DFT results

Compound, Space group, Method, Result
triclinic C17H10ClF4N3, "P-1, No. 2", r2SCAN+rVV10, mean Bader charge on carbon atoms 0.37 e; mean Bader charge on hydrogen atoms 0.06 e; mean Bader charge on nitrogen atoms -1.29 e; mean Bader charge on chlorine atoms -0.23 e; mean Bader charge on fluorine atoms -0.68 e
rhombohedral Ta2MnAl3, "R-3m, No. 166", r²SCAN, tantalum electric field gradient (V_zz) 4.38 ×10²¹ V/m²; η_Q(Ta) 0.07; magnitude of the Ta quadrupole coupling constant 336 MHz; highest pure quadrupole resonance frequency of tantalum 72.0 MHz; manganese electric field gradient (V_zz) -0.32 ×10²¹ V/m²; η_Q(Mn) 0.96
Sr2PtAl3, P63/mmc, r²SCAN, magnitude of the Al quadrupole coupling constant 5.91 MHz; highest pure quadrupole resonance frequency of aluminum 1.77 MHz
rhombohedral SrCa2Ag2Sn2, "R-3m, No. 166", r²SCAN, average Bader volume per Sr atom 21.8 Å^3; average Bader volume per Ca atom 16.3 Å^3; average Bader volume per Ag atom 30.5 Å^3; average Bader volume per Sn atom 42.3 Å^3
orthorhombic Rb5NbO4F2, "Amm2, No. 38", r²SCAN, electron effective mass for density of states calculations 0.58 mₑ; effective DOS N_c (T = 300 K) 1.1e+19 cm⁻³; ΔE to next CB 1.60 eV; hole effective mass 6.8 mₑ; hole DOS mass m_dh 15 mₑ; effective density of states for holes at room temperature 1.5e+21 cm⁻³
tetragonal SrCuIn6, "P4/mmm, No. 123", r²SCAN, elastic stiffness constant C11 66.8 GPa; elastic stiffness constant C12 33.9 GPa; elastic stiffness constant C13 40.3 GPa; elastic stiffness constant C33 84.8 GPa; elastic stiffness constant C44 23.9 GPa; elastic stiffness constant C66 20.9 GPa
triclinic Rb4PoO4, "P-1, No. 2", HSE, theoretical direct gap E_g^dir 3.33 eV; theoretical band gap including spin-orbit coupling 3.17 eV; theoretical minimum direct band gap with spin-orbit coupling 3.20 eV
monoclinic C6H20N2S6, "P2/c, No. 13", r2SCAN+rVV10, mean atomic volume 10.9 Å³ per atom